First-principles data

LDA run on SrMnSi in P4/nmm, No. 129, (1 0 0) surface plane, 3.9 Å thick layer finished: electron work function = 3.7 eV